lutetium-doped ZrO₂, monoclinic P21/c polymorph, 6.25% cation-site substitution, 1.56% of O sites vacant as compensation (in-plane lattice fixed to the polar phase's (001) plane at -2% biaxial strain, most stable orientation of this phase, one Zr₃₀Lu₂O₆₃ special quasirandom structure) was studied in r²SCAN (remark: not checked against measurements), where its shortest edge of the pseudocubic cell equals 4.981 Å, its middle edge of the pseudocubic cell equals 5.183 Å and its longest edge of the pseudocubic cell equals 5.409 Å.
Within LDA, scandium-doped Hf₀.₅Zr₀.₅O₂ in the polar Pca2_1 phase, Sc on 6.25% of cation sites with compensating V_O on 1.56% of O sites (in-plane lattice fixed to the polar phase's (001) plane at -1% biaxial strain, most stable orientation of this phase, one Hf₁₅Zr₁₅Sc₂O₆₃ special quasirandom structure) (remark: not checked against measurements) is found to have a shortest edge of the pseudocubic cell of 4.946 Å, a middle edge of the pseudocubic cell of 5.060 Å and a longest edge of the pseudocubic cell of 5.135 Å.
monoclinic Hf₀.₅Zr₀.₅O₂, space group P21/c, with La on 3.12% and Ta on 3.12% of cation sites (relaxed lattice parameters and positions (zero stress), one Hf₁₅Zr₁₅LaTaO₆₄ SQS, no configurational averaging) was studied in LDA (remark: not checked against measurements), where its shortest edge of the pseudocubic cell equals 5.082 Å, its middle edge of the pseudocubic cell equals 5.177 Å and its longest edge of the pseudocubic cell equals 5.227 Å.
Within PBEsol, magnesium-doped Hf₀.₅Zr₀.₅O₂, monoclinic P21/c polymorph, 9.38% cation-site substitution, 4.69% of O sites vacant as compensation (relaxed lattice parameters and positions (zero stress), one Zr₁₅Hf₁₄Mg₃O₆₁ SQS, no configurational averaging) (remark: not checked against measurements) is found to have a shortest edge of the pseudocubic cell of 5.128 Å, a middle edge of the pseudocubic cell of 5.144 Å and a longest edge of the pseudocubic cell of 5.279 Å.